Calculated properties

cubic tungsten disilicide (space group Fm-3m) by WC (remark: doubtful: it includes the strain energy of another functional's geometry) => E − E(MoSi2-type) 898.2 meV per atom